Simulation summary

## LaZrC4 (C2/m, no. 12)
DFT-PBEsol results
average nearest-neighbor distance at the 10-coordinate La site: 2.734 angstrom